## isolated neutral Be–Ca diatomic system, lowest-lying state found, measured from the free-atom dissociation limit
scalar-relativistic PBE0 results
remark: not checked against measurements
interaction energy (0.07 Å apart): 10273.2 eV
interaction energy (0.1 Å apart): 6094.4 eV
interaction energy (0.125 Å apart): 4301.0 eV
interaction energy (0.15 Å apart): 3197.8 eV
interaction energy (0.2 Å apart): 1947.1 eV
interaction energy (0.25 Å apart): 1266.3 eV

## gas-phase reaction MoFCl4⁻ → MoFCl3 + Cl⁻
ωB97M-V//ωB97X-D3(BJ) results
remark: not checked against measurements
dissociation energy at 0 K: 2.58 eV

## Re (space group P63/mmc), W on Re's site
r²SCAN results
remark: not checked against measurements
solution energy (against bulk W): 0.62 eV

## orthorhombic TiSi (space group Pnma), freestanding (010) thin film (t = 1.09 nm), 6-atomic-layer-thick film
r²SCAN results
density of states at the Fermi level: 0.537 states/(eV atom)